{"compound": "VTiGe", "space_group": "Pmm2", "method": "HSE06", "remark": "doubtful: it includes the strain energy of another functional's geometry", "formation energy per atom [eV per atom]": -0.53}
{"compound": "CdSiF6", "space_group": "Fm-3m", "method": "r²SCAN", "remark": "doubtful", "directionally averaged hole effective mass (harmonic mean) [m0]": 3.996}
{"compound": "CdCN2", "space_group": "I-42d", "system": "+1.5% biaxial strain in the (100) plane", "method": "PBEsol", "remark": "without LO-TO splitting", "ω_max(Γ) [1/cm]": 2056}
{"compound": "Ag3CuGe2Se2Te4", "space_group": "P1", "method": "HSE06", "theoretical E_gap [eV]": 0.54}
{"compound": "AlCuBa2", "space_group": "R3m", "method": "r²SCAN", "DOS within ~0.2 eV of EF [states/eV per atom]": 0.797, "Fermi velocity averaged over the Fermi surface [10⁵ m/s]": 2.894, "directionally averaged bare plasma frequency [eV]": 2.083, "basal-plane Drude plasma energy ħω_p [eV]": 2.413, "free-carrier plasma energy in the c direction [eV]": 1.171, "direction-averaged resistivity scaling figure of merit (ρ0λ) [10⁻¹⁶ Ω m²]": 43.92}
{"compound": "MnC2N2SeS", "space_group": "Cm", "method": "rVV10", "remark": "not the ground state", "formation energy per atom [eV per atom]": 0.06}
{"compound": "ordered Zn1.5Cd0.5InPN4", "space_group": "P1", "method": "HSE06", "formation energy per atom [eV per atom]": -0.28}
{"compound": "Mg2Cd3Se3Te2", "space_group": "R3m", "system": "-1.2% uniaxial strain along [0001]", "method": "PBEsol", "theoretical Eg^dir [eV]": 0.378}
{"compound": "AlAgZr2", "space_group": "Cmmm", "method": "AM05", "DOS within ~0.4 eV of EF [states/eV per atom]": 0.778}
{"compound": "ordered TiS0.5Se0.5Te", "space_group": "P3m1", "method": "r2SCAN+D3(BJ)", "crystallographic density Dx [g/cm^3]": 5.348, "mean nearest-neighbour (NN) spacing [Å]": 2.633, "unit-cell edge length a [Å]": 3.554, "lattice constant c [Å]": 13.11, "mean Ti-site bond distance (CN = 6) [Å]": 2.646}
{"compound": "TaHfTiGe6", "space_group": "P2", "method": "optPBE-vdW", "DOS within ~0.4 eV of EF [states/eV per atom]": 0.354, "formation energy referenced to the C222 phases of TiTa2Ge6 and TiHf2Ge6 [meV per atom]": -4.745}
{"compound": "MoTiTaS6", "space_group": "P3m1", "method": "HSE06+D3(BJ)", "theoretical E_gap [eV]": 0.00}